Computed values

At the r²SCAN ΔSCF on r²SCAN+rVV10 geometries level, a surface Cu atom (bonded to 9 Cu, and to C of the adsorbate; level with the adsorbate-free surface's top heavy atom; one of 3 alike) beside reacted COS (split into CO (on Cu) and S (on Cu)) on pristine copper (111) substrate (surface concentration Γ = 1.14 nm⁻²) (remark: its lab check passed, but had no case like this; other products may be lower) shows an EB(Cu 2p3/2) (EF = 0, calibrated to one experimental line) of 933.04 eV, a ΔBE(Cu 2p3/2) vs. the substrate peak of 0.24 eV, a Cu 2p3/2 core-level shift excluding final-state screening, relative to the same line of the substrate of 0.29 eV and a final-state term of ΔEB(Cu 2p3/2) relative to the substrate peak of -0.05 eV.